compound & space group & case & functional & remark & result \\
\hline
orthorhombic Ca2AlTiO5 & Ima2 & - & r²SCAN & the magnetic order is undecided & net magnetic moment 0.11 μB/atom \\
tetragonal Zr3Ge & P42/n & - & r²SCAN & - & formation energy -0.60 eV/atom \\
hexagonal Ga4SiC4 & P63mc & - & r2SCAN+rVV10 & - & volume 11.8 Å³/atom \\
monoclinic Hf2Zr3N4 & C2/m & (010) slab, slab: large & RPBE & - & adsorption energy of CO by RPBE -2.927 eV \\
fcc Ru & - & - & r²SCAN & - & mean energy of a set of vacancies 2.63 eV \\
orthorhombic perovskite ScCrO3 & - & - & HSE & - & calculated band gap 4.34 eV \\
K2MgWO2(PO4)2 & P1 & - & r²SCAN & - & density 3.73 g/cm³; energy above competing phases -17 meV/atom; cohesive energy 5.48 eV/atom \\
tetragonal Nb3Mo & P4/mmm & - & r²SCAN & - & density 8.98 g/cm³; energy above competing phases 8 meV/atom; cohesive energy 6.27 eV/atom; states at Fermi level 1.01 per eV per atom \\
tetragonal Tl2MgSnSe4 & I-42m & hydrogen in an interstitial position (H(i)) & the study of a defect in HSE06 (with r2SCAN+rVV10's lattice and size correction) & - & defect's deepest level by HSE06, from the nearer band edge 0.05 eV; interstitial hydrogen's donor level below the conduction-band bottom, by HSE06 0.05 eV \\
tetragonal Y7RhV8O32 & I-4 & (101) slab & r²SCAN & may be polar & surface energy 0.98 J/m2 \\
monoclinic BiIn31Se32S16 & Cm & - & HSE & - & band gap by HSE06 2.18 eV \\
cubic Cu3VSe4 & P-43m & - & r²SCAN & - & volume 21.8 Å³/atom \\
orthorhombic LaMnSb3 & Pbcm & - & r2SCAN+rVV10 & - & density 7.14 g/cm³; energy above competing phases 11 meV/atom; cohesive energy 3.93 eV/atom; states at Fermi level 0.33 per eV per atom \\
m-LaVO4 & - & - & r²SCAN & - & electronic permittivity by r2SCAN 4.20 \\
Sc4S & R-3m & (01-18) surface & r2SCAN+rVV10 & - & surface energy 1.20 J/m2 \\
Ta2Si & Fddd & (100) surface & r²SCAN & - & work function 4.34 eV \\